Calculated properties

crystal, symmetry, case, functional, result
(101)-oriented tetragonal gallium monoxide surface, "I4/mmm, #139", -, DFT-r2SCAN, specific surface energy 0.68 J m-2
Cu2CdGeTeS3, Cm, -, DFT-HSE06, computed E_gap 1.20 eV
hexagonal lutetium borate, "P6̄2c, #190", -, DFT-r2SCAN, formation energy from the elements -3.26 eV/atom
(112̄0)-oriented rhombohedral Y₂In₂Te₃Se surface, "R3m, #160", -, DFT-r2SCAN, specific surface energy 0.54 J m-2
orthorhombic CsMgP₇, "P2₁2₁2₁, #19", -, r2SCAN+rVV10, formation energy from the elements -0.36 eV/atom
tetragonal Ag₂ZnO₂, "P4₁2₁2, #92", "temperature: 900, bands: hse06, carriers: electrons, doping: 19", phonons at Γ and the response to a field (r2SCAN), static dielectric constant εs (AMSET input) 10.7; effective polar-mode energy Epo 38 meV
orthorhombic MgZnNbO₂F₃, "Pmn2₁, #31", temperature: 300, Boltzmann equation in r2SCAN, "r2SCAN BTE lattice thermal conductivity at 300 K, averaged over x, y and z 7.54 W m⁻¹ K⁻¹; lattice thermal conductivity along the least conductive direction at 300 K (r2SCAN) 1.93 W m⁻¹ K⁻¹; lattice thermal conductivity anisotropy κ_max/κ_min at 300 K (r2SCAN) 6.5; r2SCAN average phonon linewidth-to-frequency ratio at 300 K 1.5 %; fraction of the phonon thermal conductivity carried by interband tunneling at 300 K (r2SCAN BTE) 5.27 %"
GeSe, C2/m, -, DFT-r2SCAN, magnetization M 0.00 μ_B/atom